First-principles data

Compound; Symmetry; System; Functional; Remark; Result
CoLuGe; Pnma, no. 62; -; DFT-r2SCAN; -; net moment 0.00 μB per atom
Cu₆Ba₂P₃; P6̄2m, no. 189; -; phonons alone in r2SCAN, at 300 K; -; "mean free path of electrons at 300 K in r2SCAN, with any correction for spin-orbit coupling 18.6 nm; phonon-limited resistivity at 300 K 30.33 μΩ cm"
SnTeS(100) surface; P2₁/c, no. 14; -; r2SCAN+rVV10; -; ionization potential 5.66 eV
CuCa₂O₃; Immm, no. 71; gap: own; Meep, on r2SCAN; -; "mask's difference in best focus between two pitches 16.5 nm; contrast of the mask's dense lines 99.9 %"
Ga₅Pt₃Y₂; Cmc2₁, no. 36; -; isotropic Eliashberg theory in r2SCAN; -; superconducting temperature by isotropic Eliashberg theory in r2SCAN 1.3 K
Gd₄NaS₅; R3̄m, no. 166; -; DFT-r2SCAN; -; net moment 0.00 μB per atom
WMg₃O₆; P2₁/c, no. 14; -; DFT-HSE06; -; theoretical least direct gap 4.67 eV
PtLa₂O₄; I4/mmm, no. 139; -; r2SCAN+rVV10; -; volume 14.8 Å³ per atom
ilmenite-type ZnGeO₃; R3̄, no. 148; -; PBEsol, with HSE06's band energies; -; "weighted hole mobility, the mobility times the density-of-states mass to the power 3/2 120 cm²/(V s); hole mobility in the basal plane, where the crystal is tetragonal, trigonal or hexagonal 3 cm²/(V s)"
NaYSiO4; Pnma; -; DFT-r2SCAN; -; energy of formation -3.22 eV per atom
Bi8Te3; R-3m; -; Boltzmann equation in r2SCAN+rVV10; relaxed again to a volume 9% larger than its try's; "share of the lattice thermal conductivity that is tunnelling between modes at 300 K by the Boltzmann equation in r2SCAN 8.45 %; mean width of the phonons, as a share of their frequency, in r2SCAN with dispersion forces at 300 K 1.5 %"
thortveitite-type Sc₂Ge₂O₇; -; -; DFT-r2SCAN; -; "shear modulus 61 GPa; Young's modulus 161 GPa"
BaPdSi2; Pmmn; -; DFT-r2SCAN; -; phonon-limited resistivity at 300 K along the best direction in r2SCAN, with any correction for spin-orbit coupling 17.68 μΩ cm
AgErTe₂; P4̄2₁m, no. 113; -; r2SCAN+rVV10; 4f moments left out; net moment 0.00 μB per atom
Ga₃Y₅; P6₃/mcm, no. 193; -; DFT-r2SCAN; -; "largest atomic moment 0.08 μB; magnetisation 0.05 T; size of the spin polarisation at Fermi level 1 %"
SrCu5P2; Immm; -; DFT-r2SCAN; -; volume 15.0 Å³ per atom